We ran r²SCAN on an O atom (bonded to 1 In, 1 Ga and 1 Zn; 3.38 Å from the defect) at interstitial H (charge +1; as a hydroxyl; nearest metals Ga at 2.3 Å, Zn at 2.6 Å, Zn at 2.7 Å, Ga at 2.9 Å and In at 3.1 Å) in InGaZnO4 in a low-density amorphous state at 5.53 g/cm³ (remark: such values missed their lab check; a learned potential made the glass) and found that its ¹⁷O quadrupolar coupling constant C_Q is 4.49 MHz and its quadrupolar asymmetry is 0.58.
When an O atom (bonded to 1 In and 2 Zn at 1.87 to 2.00 Å) in amorphous In-Zn-O with In:Zn = 1:1 (pristine structure from quench run 1) is calculated with LAK on r²SCAN geometries (remark: such values missed their lab check; a learned potential made the glass), the ¹⁷O quadrupolar coupling constant C_Q is 3.91 MHz.